DFT results

compound; symmetry; system; functional; remark; result
Ag2Ga2S3Te; No. 5; +1.5% isotropic strain within the (010) plane; revPBE0; -; "calculated smallest direct gap 2.587 eV; energy relative to the unstrained cell 2.131 meV/atom; mean in-plane stress, positive in tension 0.925 GPa"
LaHfAs2; No. 166; -; MACE-MPA-0 (machine-learned potential); -; bulk modulus 90 GPa
Hf2TiCN2; No. 139; -; LAK; doubtful: it includes the strain energy of another functional's geometry; energy of formation -1.60 eV/atom
Mg2AlNbO6; No. 225; -; r2SCAN meta-GGA; doubtful; hole mass (harmonic mean over directions) 1.380 m_e